{"formula": "orthorhombic titanium orthosilicate", "sg": "Cmmm", "case": "+0.75% biaxial strain in the (001) plane", "xc": "PET-MAD-S 1.6+D3(BJ) (machine-learned potential)", "strain energy per atom [meV per atom]": 1.450, "average in-plane normal stress (+ tensile, − compressive) [GPa]": 3.364}
{"formula": "TlSe-type thallium indium disulfide", "case": "+3% shear strain between [001] and [100]", "xc": "PET-OMAD-S (machine-learned potential)", "strain energy per atom [meV per atom]": 0.696, "shearing stress [GPa]": 0.299}
{"formula": "trigonal Ga2 In1 P3", "sg": "P3m1", "case": "-1.5% biaxial strain in the (0001) plane", "xc": "GFN1-xTB (tight binding)", "strain energy per atom [meV per atom]": 4.826, "average in-plane normal stress (+ tensile, − compressive) [GPa]": -2.260}
{"formula": "tetragonal Se1 Te1 Zn2", "sg": "P-4m2", "case": "-1% biaxial strain in the (100) plane", "xc": "RPBE", "strain energy per atom [meV per atom]": 1.312, "average in-plane normal stress (+ tensile, − compressive) [GPa]": -0.807}
{"formula": "zinc-blende HgSe", "sg": "F-43m", "case": "+1.5% biaxial strain in the (001) plane, other dimensions held", "xc": "DFT-PBEsol", "strain energy per atom [meV per atom]": 4.113, "average in-plane normal stress (+ tensile, − compressive) [GPa]": 1.500}
{"formula": "tetragonal B1 Ga1 P2", "sg": "P-4m2", "case": "-1% biaxial strain in the (001) plane", "xc": "PET-MAD-S 1.6 (machine-learned potential)", "strain energy per atom [meV per atom]": 2.239, "average in-plane normal stress (+ tensile, − compressive) [GPa]": -2.337}
{"formula": "orthorhombic Cu5 Ni1 Sn2", "sg": "Pmm2", "case": "+2.4% uniaxial strain along [001], other dimensions held", "xc": "PET-OMat-S (machine-learned potential)", "strain energy per atom [meV per atom]": 2.995, "longitudinal stress in uniaxial tension (+) or compression (−) [GPa]": 2.736}
{"formula": "tetragonal Fe1 Ni6 Pt1", "sg": "P4/mmm", "case": "+2.25% shear strain between [100] and [001]", "xc": "EAM (force field)", "strain energy per atom [meV per atom]": 2.058, "shearing stress [GPa]": 2.620}
{"formula": "monoclinic Mg1 O4 Zn3", "sg": "Cm", "case": "+5.4% shear strain between [010] and [100]", "xc": "DFT-PBEsol", "strain energy per atom [meV per atom]": 4.269, "shearing stress [GPa]": 2.145}
{"formula": "monoclinic Hf1 O5 W1", "sg": "Pm", "case": "-3% biaxial strain in the (010) plane", "xc": "DFT-PBEsol", "strain energy per atom [meV per atom]": 35.01, "average in-plane normal stress (+ tensile, − compressive) [GPa]": -13.28}
{"formula": "molybdenum diselenide", "case": "two-dimensional crystal, +1% uniaxial strain along a shortest lattice vector", "xc": "GFN1-xTB (tight binding)", "strain energy per atom [meV per atom]": 0.740, "in-plane uniaxial stress (+ tensile, − compressive) [N/m]": 0.719}
{"formula": "villiaumite (sodium fluoride)", "case": "+1.5% biaxial strain in the (111) plane", "xc": "DFT-PBE", "strain energy per atom [meV per atom]": 1.242, "average in-plane normal stress (+ tensile, − compressive) [GPa]": 1.281}
{"formula": "HfTaNbN3", "sg": "Cm", "case": "+2.25% shear strain between [001] and [010]", "xc": "MACE-MPA-0 (machine-learned potential)", "strain energy per atom [meV per atom]": 2.930, "shearing stress [GPa]": 3.771}
{"formula": "CdZnO2", "sg": "P3m1", "case": "+2% biaxial strain in the (0001) plane", "xc": "DFT-PBEsol", "strain energy per atom [meV per atom]": 4.489, "average in-plane normal stress (+ tensile, − compressive) [GPa]": 2.643}
{"formula": "monoclinic Cd5 S2 Se3", "sg": "C2/m", "case": "+6.75% shear strain between [100] and [010]", "xc": "DFT (r2SCAN)", "strain energy per atom [meV per atom]": 11.69, "shearing stress [GPa]": 2.513}
{"formula": "trigonal Cd1 S1 Se1 Zn1", "sg": "P3m1", "case": "+1.5% biaxial strain in the (11-20) plane", "xc": "Stillinger-Weber (force field)", "strain energy per atom [meV per atom]": 4.177, "average in-plane normal stress (+ tensile, − compressive) [GPa]": 1.880}
{"formula": "chalcopyrite copper indium diselenide", "sg": "I-42d", "case": "+0.75% uniaxial strain along [110]", "xc": "PBEsol+D3(BJ)", "strain energy per atom [meV per atom]": 0.205, "longitudinal stress in uniaxial tension (+) or compression (−) [GPa]": 0.459}
{"formula": "hexagonal Ge1 Pd1 Ti1", "sg": "P-62m", "case": "-1% biaxial strain in the (0001) plane", "xc": "SevenNet-0 (machine-learned potential)", "strain energy per atom [meV per atom]": 1.019, "average in-plane normal stress (+ tensile, − compressive) [GPa]": -1.059}
{"formula": "CuIn5Se8", "sg": "P-42m", "case": "-1% biaxial strain in the (001) plane", "xc": "PET-OMAD-S (machine-learned potential)", "strain energy per atom [meV per atom]": 0.753, "average in-plane normal stress (+ tensile, − compressive) [GPa]": -0.453}
{"formula": "monoclinic Hf2 Si4 Ti1 Zr1", "sg": "Pm", "case": "+0.8% biaxial strain in the (010) plane", "xc": "PET-OMAD-S (machine-learned potential)", "strain energy per atom [meV per atom]": 1.606, "average in-plane normal stress (+ tensile, − compressive) [GPa]": 1.935}
{"formula": "monoclinic C2 N4 Nb3 W3", "sg": "Cm", "case": "+1.5% biaxial strain in the (001) plane", "xc": "DFT (r2SCAN)", "remark": "doubtful", "strain energy per atom [meV per atom]": 10.31}
{"formula": "orthorhombic As1 Mg2 O5", "sg": "Pnnm", "case": "-2% uniaxial strain along [010]", "xc": "SevenNet-0 (machine-learned potential)", "strain energy per atom [meV per atom]": 1.256, "longitudinal stress in uniaxial tension (+) or compression (−) [GPa]": -1.448}
{"formula": "tetragonal Mg1 Te2 Zn1", "sg": "P-4m2", "case": "+1% biaxial strain in the (001) plane", "xc": "PET-MAD-S 1.6 (machine-learned potential)", "strain energy per atom [meV per atom]": 0.938, "average in-plane normal stress (+ tensile, − compressive) [GPa]": 0.469}
{"formula": "trigonal Mo1 N4 Ta1 W2", "sg": "P-3m1", "case": "-2.4% biaxial strain in the (0001) plane", "xc": "DFT (r2SCAN)", "remark": "doubtful", "strain energy per atom [meV per atom]": 29.00}
{"formula": "tetragonal Ag2 Ga1 In1 S4", "sg": "I-4", "case": "-1.6% uniaxial strain along [001]", "xc": "PBE+D3(BJ)", "strain energy per atom [meV per atom]": 0.414, "longitudinal stress in uniaxial tension (+) or compression (−) [GPa]": -0.387}
{"formula": "monoclinic Al1 Ga3 O6", "sg": "Cm", "case": "-0.75% biaxial strain in the (010) plane", "xc": "GFN1-xTB (tight binding)", "strain energy per atom [meV per atom]": 0.947, "average in-plane normal stress (+ tensile, − compressive) [GPa]": -1.842}
{"formula": "tetragonal Fe1 Ni4 Pd2 Pt1", "sg": "P4mm", "case": "+2.25% uniaxial strain along [001], other dimensions held", "xc": "MACE-MPA-0 (machine-learned potential)", "strain energy per atom [meV per atom]": 5.095, "longitudinal stress in uniaxial tension (+) or compression (−) [GPa]": 5.510}
{"formula": "PbSn4Te5", "sg": "I4/mmm", "case": "+3% biaxial strain in the (100) plane, other dimensions held", "xc": "DFT (LDA)", "strain energy per atom [meV per atom]": 19.83, "average in-plane normal stress (+ tensile, − compressive) [GPa]": 3.150}
{"formula": "willemite-II silicon nitride", "case": "+1.5% biaxial strain in the (111) plane", "xc": "MACE-MPA-0 (machine-learned potential)", "strain energy per atom [meV per atom]": 8.121, "average in-plane normal stress (+ tensile, − compressive) [GPa]": 8.706}
{"formula": "hexagonal As1 Fe1 Pt1", "sg": "P-62m", "case": "-3.6% biaxial strain in the (0001) plane", "xc": "DFT-PBE", "remark": "doubtful", "strain energy per atom [meV per atom]": 14.09}
{"formula": "hexagonal Mo1 Se2 Te2 W1", "sg": "P-6m2", "case": "-0.75% biaxial strain in the (0001) plane", "xc": "PET-OMat-S+D3(BJ) (machine-learned potential)", "strain energy per atom [meV per atom]": 1.475, "average in-plane normal stress (+ tensile, − compressive) [GPa]": -1.448}
{"formula": "trigonal Al5 In1 N5 Sb1", "sg": "P3m1", "case": "-2% biaxial strain in the (0001) plane", "xc": "MACE-MPA-0 (machine-learned potential)", "strain energy per atom [meV per atom]": 8.905, "average in-plane normal stress (+ tensile, − compressive) [GPa]": -5.717}